Simulation summary

Cu(111) (clean surface), tetrakis(dimethylamido)hafnium adsorbed on a full inhibitor layer of methanesulfonic acid (bound by MeSO3H → CH3SO3* + ½ H2; 5.4 per nm²), less one molecule per cell,, 1.48 nm² cell | optB88-vdW//r²SCAN+rVV10 (remark: not checked against measurements; the inhibitors move aside, over an unknown barrier; the reference layer relaxed to a lower form) | molecular adsorption energy (negative if bound) -1.56 eV